Computed values

Within LAK on r2SCAN geometries, an O atom (bonded to 2 In, 1 Ga and 1 Zn; 3.73 Å from the defect) at an O vacancy holding two H (charge +2; as one H on metal and a hydroxyl; the missing O was bonded to 2 Ga and 2 Zn; nearest metals Ga at 1.8 Å, Ga at 1.9 Å, Zn at 2.6 Å, Zn at 3.4 Å and Zn at 3.6 Å) in amorphous InGaZnO₄ with a low mass density of 5.24 g cm⁻³ (remark: such values missed their lab check; a learned potential made the glass; includes a lasting rearrangement of the glass) is found to have a ¹⁷O quadrupolar coupling constant C_Q of -1.79 MHz. Within r²SCAN, an O atom (bonded to 3 In and 1 Ga; 3.67 Å from the defect) at interstitial H (charge -1; as a hydroxyl; nearest metals In at 2.6 Å, In at 2.7 Å, In at 2.8 Å, In at 2.9 Å and In at 3.1 Å) in amorphous In-Ga-O with In:Ga = 3:1 (remark: such values missed their lab check; a learned potential made the glass; it may ionize in a larger cell; metals trap two of the electrons, and in HSE06 such forms are almost never as stable as charge +1) is found to have a ¹⁷O quadrupolar coupling constant C_Q of 3.45 MHz and an asymmetry η_Q of the quadrupole coupling tensor of 0.39. Within r²SCAN, an O atom (bonded to 3 Ga at 1.86 to 1.94 Å) (the highest in coupling of 3 such) in Ga₂O₃ with an amorphous structure (defect-free, melt-quenched sample 2) (remark: such values missed their lab check; a learned potential made the glass) is found to have a ¹⁷O quadrupolar coupling constant C_Q of 5.76 MHz and an asymmetry η_Q of the quadrupole coupling tensor of 0.32.